Simulation summary

r2SCAN meta-GGA predicts that NiAl (Pm-3m) (in tension along [100], other stresses relaxed) has a spacing of the Ni-Ni neighbours stretched most by the load at 12.5% strain in tension of 3.218 angstrom, a spacing of the Ni-Ni neighbours stretched most by the load at 15% strain in tension of 3.290 angstrom, a spacing of the Ni-Ni neighbours stretched most by the load at 17.5% strain in tension of 3.361 angstrom, a spacing of the Ni-Ni neighbours stretched most by the load at 20% strain in tension of 3.433 angstrom, a spacing of the Ni-Ni neighbours stretched most by the load at 22.5% strain in tension of 3.504 angstrom and a spacing of the Ni-Ni neighbours stretched most by the load at 25% strain in tension of 3.576 angstrom.